Simulation summary

Calculations on B on Si's site with added H near the interface of pseudomorphic Si0.75Ge0.25 on Si(001) (7.5 Å into the Si from interface 1) with TASK (remark: one site in one model; one charge is only metastable; the passivant doesn't stay bonded at the defect; the same calculation in HSE06 missed its lab check) yield a 0/-1 CTL relative to the Si0.75Ge0.25 VBM of 1.67 eV and a 0/-2 CTL relative to the Si0.75Ge0.25 VBM of 1.01 eV.